DFT results

compound & space group & method & density [g/cm³] & cohesive energy [eV/atom] & states at Fermi level [per eV per atom] \\
\hline
rhombohedral Pd$_2$Ni & R$\bar{3}$m & r²SCAN & 10.85 & 4.29 & 0.522 \\